| Crystal | Space group | Functional | Mixing energy relative to RhSb2 and CoSb2 in the P21/c structure [meV per atom] |
|---|---|---|---|
| CoRh3Sb8 | P1 | PBEsol | 6.851 |